Computed values

crystal & case & theory & remark & overall activation energy (maximum energy increase from any state to any later state, including desorption) [eV] \\
\hline
α-cristobalite SiO2(101) with 4.9 single silanols per nm² & reaction O-H* + InMe2(dmp) → O-InMe(dmp)* + CH4 (first ligand exchange; dmp = 3-dimethylaminopropyl), 1.63 nm² cell & HSE06-D3(BJ)//r2SCAN+rVV10 with a ωB97M-V cluster correction & r2SCAN+rVV10 missed its lab check on barriers; includes a rearrangement after desorption & 0.85 \\